At the PBEsol on HSE06 geometries level, the (As_{Si}–Ti_{Si}) defect complex in 4H-SiC (space group P6₃mc, hexagonal) (4H polytype, charge 0, spin 1/2, on the hexagonal site of Si and the quasi-cubic site of Si, about Cs symmetry, nucleus: Si with 4 C at 1.83 to 1.90 Å, 3.11 Å from the atom with the most spin, mean of 2 alike) (remark: rough, as it's sensitive to the k-mesh; the isotropic part lacks core polarization) shows an A_iso(²⁹Si) of -34.6 MHz and an axial spin-dipolar term b of the ²⁹Si A-tensor (A∥ = a_iso + 2b) of -1.17 MHz. At the r²SCAN+rVV10//rev-vdW-DF2 level, Ta(CH₃)₃(NH)Cl₂ adsorbed on the N-terminated (10-11) surface of ε-TaN (remark: the same calculation in rev-vdW-DF2 missed its lab check; some starts fell apart, so it may be short-lived) shows an E_form (ref. Ta(s), CH₄(g), HCl(g), NH₃(g), H₂(g)) of -3.61 eV. At the r2SCAN level, Al on Si's site with added H near the interface of nitrided SiO2 on the polar faces of 4H-SiC (5.8 Å into the 4H-SiC from interface 1, the Si face, (0001), of 4H-SiC against nitrided SiO2) (remark: one site in one model; not checked against measurements) shows a passivation reaction energy E_r w.r.t. H₂ molecules, with the Fermi energy at the centre of the 4H-SiC band gap (negative values exothermic) of 1.20 eV. At the r²SCAN on HSE06 geometries level, the (C_{N}–O_{N}) defect complex in 2H-AlN (charge +1, spin 1/2, about C1 symmetry, nucleus: N with 4 Al at 1.89 to 1.91 Å, 3.0 Å from the atom with the most spin) shows a ¹⁴N quadrupole coupling constant e²qQ/h of 0.42 MHz and a N↑ − N↓ in the atom's Voronoi cell of 0.069 electrons.